Computed values

Crystal & Space group & Case & measured & Functional & Remark & Result \\
\hline
cubic potassium sodium antimonide K2NaSb & F-43m & - & - & DFT (PBEsol) & doubtful & mean electronic relative permittivity 8.024; long-wavelength refractive index (mean over directions) 2.833 \\
Sr4SSe3 & Pmmm & - & - & DFT (r2SCAN) & - & mean electronic relative permittivity 4.587; long-wavelength refractive index (mean over directions) 2.142 \\
monoclinic InAlPSb & Cm & - & - & DFT (PBEsol) & doubtful & mean electronic relative permittivity 12.25; long-wavelength refractive index (mean over directions) 3.500 \\
orthorhombic barium oxide BaO2 & Cmcm & -3.6% uniaxial deformation along [010] & unstrained BaO2 (I4/mmm): refractive index 1.85 (at 589 nm, greatest principal value) & DFT (LDA) & - & mean electronic relative permittivity 3.256; long-wavelength refractive index (mean over directions) 1.804 \\
rhombohedral radium strontium oxide RaSrO2 & R-3m & - & - & DFT (r2SCAN) & - & mean electronic relative permittivity 3.803; long-wavelength refractive index (mean over directions) 1.950; birefringence (extraordinary less ordinary index) -0.006 \\
tetragonal Al7PSb6 & I-4m2 & - & - & DFT (PBEsol) & doubtful & mean electronic relative permittivity 11.60; long-wavelength refractive index (mean over directions) 3.406 \\
BaRaZrSnO6 & F-43m & - & - & DFT (LDA) & - & mean electronic relative permittivity 4.697; long-wavelength refractive index (mean over directions) 2.167; birefringence (extraordinary less ordinary index) 0.000 \\
tetragonal lithium silver gallium telluride LiAgGa2Te4 & I-4 & - & - & DFT (PBEsol) & doubtful & mean electronic relative permittivity 9.562; long-wavelength refractive index (mean over directions) 3.092 \\
triclinic CsRbSi2H4 & P1 & - & - & DFT (r2SCAN) & - & mean electronic relative permittivity 3.276; long-wavelength refractive index (mean over directions) 1.810 \\
tetragonal potassium sodium cadmium selenide KNaCdSe2 & I-4m2 & - & - & DFT (LDA) & doubtful & mean electronic relative permittivity 5.871; long-wavelength refractive index (mean over directions) 2.423 \\
tetragonal CsNa2SbSe4 & I-42m & - & - & DFT (PBEsol) & - & mean electronic relative permittivity 4.720; long-wavelength refractive index (mean over directions) 2.173 \\
orthorhombic scandium indium aluminum nitride Sc2InAlN4 & Cmmm & - & - & DFT (LDA) & doubtful & mean electronic relative permittivity 10.42; long-wavelength refractive index (mean over directions) 3.228 \\
trigonal strontium osmium oxide Sr2OsO6 & P-3 & - & - & DFT (r2SCAN) & doubtful: two programs disagree under PBEsol & mean electronic relative permittivity 6.181; long-wavelength refractive index (mean over directions) 2.486 \\
orthorhombic KHO & Cmc21 & - & KHO (P21/m): refractive index 1.492 (at 589 nm, middle principal value) & DFT (LDA) & - & mean electronic relative permittivity 2.536; long-wavelength refractive index (mean over directions) 1.592 \\
KRbLaYTe2S2 & P2/m & - & - & EV93 & - & mean electronic relative permittivity 5.043; long-wavelength refractive index (mean over directions) 2.246 \\
SrCaMgP2 & Cmc21 & - & - & DFT (r2SCAN) & - & mean electronic relative permittivity 7.049; long-wavelength refractive index (mean over directions) 2.655 \\